| compound | case | functional | remark | hafnium 4f7/2 ionisation energy referred to the adsorbate-free surface's vacuum level after calibration against a single measured line [eV] |
|---|---|---|---|---|
| fluorinated monoclinic HfO2(-111) surface (18.3 F/nm²) | surface Hf atom (bonded to 3 O and 4 F, and to O of the adsorbate; 2.1 Å below the adsorbate-free surface's top heavy atom) beside intact adsorbed MoO2Cl2, coverage 0.76 per nm² | PBEsol ΔSCF on r2SCAN+rVV10 geometries | its lab check passed, but had no case like this; the surface is metastable, as it has a lower form; its calibration, in a metal, may not carry over; a bond of the surface opens; less sure for a transition metal in a compound | 24.16 |